Computed values

r²SCAN predicts that trigonal Hf2Zr3TaN6 (hafnium zirconium tantalum nitride) (space group No. 156) (-3% biaxial strain in the (0001) plane) has an ε⊥ (normal to the (0001) plane) of 1.664 %. r2SCAN+D3(BJ) gives tetragonal aurous iodide (space group No. 138) a c33 of 24.66 GPa, a c44 of 9.09 GPa and a Poisson's ratio from the Hill-averaged bulk and shear moduli of 0.307. MACE-MPA-0 (machine-learned potential) predicts that hexagonal ordered ScIn0.5Ga0.5Se3 (space group No. 187) has a cell volume per atom of 26 Å^3/atom. PBEsol+D3 predicts that triclinic selenium monosulfide (space group No. 1) (P1 order with 67% unlike pairs) has a total energy with respect to the C2 configuration with 100% unlike-atom pairs of -23.54 meV/atom. vdW-DF-cx predicts that cubic RbMgLaMoO6 (space group No. 216) has an electron effective mass of 1.01 m_e. DFT-LDA gives a sheet of MgO a conduction band minimum below the vacuum level of 2.2 eV. r²SCAN predicts that trigonal ScVF6 (scandium vanadium fluoride) (space group No. 162) has a net magnetic moment μ of 0.2 μ_B/atom. GGA-PBE gives CdZnO2 (space group P4/mmm) (at 6 GPa) a mean density of states in a window of roughly ±0.2 eV centred on EF of 0.075 states/eV per atom. RPBE predicts that orthorhombic ordered Cd0.25Zn0.75 (space group No. 25) (+1.6% uniaxial strain along [010]) has a mean density of states in a window of roughly ±0.2 eV centred on EF of 0.282 states/eV per atom and an average electron speed at the Fermi level of 10.66 10⁵ m/s. GGA-PBE gives a 2D slab of BiSbS3 (+6% biaxial strain in its plane) an electron effective mass of 0.16 m_e. PBE+SOC gives rock-salt hafnium(IV) carbide (+3% biaxial strain in the (110) plane, other dimensions held) a calculated band gap of 0.0 eV. GGA-PBEsol gives wurtzite gallium monophosphide (+0.5% uniaxial strain along [11-20]) an average strain perpendicular to the loading direction of -0.105 %. PBE+U gives hexagonal ordered Hg0.5Zn0.5S (space group No. 186) (at 1.5 GPa) an electron effective mass of 0.09 m_e. r2SCAN+D3(BJ) predicts that tetragonal bismuth(III) oxybromide (+1.5% uniaxial strain along [100], other dimensions held) has a lowest optical phonon frequency at Γ (imaginary shown as negative) of 52.07 cm⁻¹. mBJ gives orthorhombic MgSnTa2O8 (magnesium tin tantalum oxide) (space group No. 38) a hole eff. mass (directional harmonic avg.) of 1.820 m_e. DFT-LDA predicts that Pt2Si (space group P-62m) has a mean density of states in a window of roughly ±0.2 eV centred on EF of 0.203 states/eV per atom.